DFT results

B2 DyAl; phonons alone in PBEsol, at 300 K; mean free path of electrons at 300 K 10.3 nm